First-principles data

## CaMnInF7 (space group C2/c)
r2SCAN results
max. atomic spin moment m_s: 4.610 Bohr magnetons

## MnPbSTe (space group R3m)
r2SCAN results
remark: not the ground state
max. atomic spin moment m_s: 4.432 Bohr magnetons

## Ca2Cu2CrO5 (space group Cmmm)
r2SCAN results
max. atomic spin moment m_s: 3.360 Bohr magnetons

## ZrVS4 (space group P-6m2)
LDA results
max. atomic spin moment m_s: 0.367 Bohr magnetons

## GeCrTe3, isolated sheet, +1% biaxial strain in its plane
PBE results
max. atomic spin moment m_s: 2.866 Bohr magnetons
ΔE vs. the undeformed cell: 1.500 meV per atom
avg. in-plane σ_2D (tension > 0): 0.684 N/m

## HfTi2VO8 (space group Cm), -3% biaxial strain in the (001) plane
PBE+U results
max. atomic spin moment m_s: 0.997 Bohr magnetons

## NbMo2CrN4 (space group P2/m)
PBEsol results
remark: doubtful
max. atomic spin moment m_s: 0.346 Bohr magnetons

## Li4MnVO6 (space group C2/c)
r2SCAN results
max. atomic spin moment m_s: 2.920 Bohr magnetons

## Mn2Zn2OF6 (space group Fd-3m)
PBE+U results
max. atomic spin moment m_s: 4.650 Bohr magnetons

## Bi2FeAlO6 (space group C2/m), at 2 GPa
PBEsol results
remark: doubtful
max. atomic spin moment m_s: 2.217 Bohr magnetons

## EuCdZnP2 (space group P3m1), -3% biaxial strain in the (11-20) plane
PBEsol results
max. atomic spin moment m_s: 6.535 Bohr magnetons
ΔE vs. the undeformed cell: 16.20 meV per atom
mean biaxial stress (tension positive): -4.266 GPa

## Sc2Ni4Al3C3 (space group Cmcm)
PBE results
max. atomic spin moment m_s: 0.000 Bohr magnetons